First-principles data

formula & symmetry & system & experiment & theory & result \\
\hline
orthorhombic ZrPbS$_3$(010) slab & Pnma & 5.6 Å film & - & LDA & surface energy 0.81 J/m2 \\
rhombohedral ordered ZnS$_{0.5}$Se$_{0.5}$(11$\bar{2}$0) slab & R3m & 5.8 Å film & - & HSE06@PBE & electron affinity 3.39 eV \\
hexagonal molybdenum mononitride & P6$_3$/mmc & - & MoN (phase not stated): formation enthalpy -17 kcal/mol, or -0.369 eV/atom & SevenNet-l3i5 (machine-learned potential) & formation energy -0.42 eV/atom \\
orthorhombic indium(I) iodide(001) slab & Cmcm & 11.7 Å film & - & LDA & electron affinity 3.83 eV \\